1. N2H4* decomposition to NH2NH* and H* on the (211) face of iridium carrying 1.6 acetylacetonate groups per square nanometer, 1.82 nm² cell, acac: acetylacetonate: harmonic transition-state theory on r2SCAN+rVV10//rev-vdW-DF2 (remark: the same calculation in rev-vdW-DF2 missed its lab check on clean surfaces' barriers; the layer has a lower arrangement that the search missed; the layer rearranges into a lower form than its reference; the search may have missed a lower arrangement of the layer; any barrier to entering the layer is left out) log10 of the probability of reaction per impinging gas molecule at 300 °C, provided the layer does not block it 0.0
2. HCOOH* → CHOH* + O* step on an Ru(10-15) slab with 2.4 Me-amd per nm² already adsorbed, 1.69 nm² cell, Me-amd: N,N'-dimethylacetamidinate: harmonic transition-state theory on r2SCAN+rVV10//rev-vdW-DF2 (remark: the same calculation in rev-vdW-DF2 missed its lab check on clean surfaces' barriers; any barrier to entering the layer is left out) log10 of the probability of reaction per impinging gas molecule at 300 °C, provided the layer does not block it -0.7